| crystal | system | functional | remark | bonded O–Zn distance [angstrom] | bond length between surface O and adsorbate Si [angstrom] | d(H···A) of the H-bond accepted from O [angstrom] |
|---|---|---|---|---|---|---|
| hydroxyl-terminated wurtzite ZnO(0001) with bridging OH at a surface density of 5.6 nm⁻² | surface O atom (bonded to Zn, and to Si of the adsorbate; accepting an H bond from O; 0.6 Å above the adsorbate-free surface's top heavy atom) beside reacted SiH4 (split into SiH3 (on O) and H (on Zn)), adsorbed at an areal density of 0.92/nm² | r2SCAN+rVV10 | the slab has an unscreened polarization field; other products may be lower | 1.93 | 1.61 | 1.60 |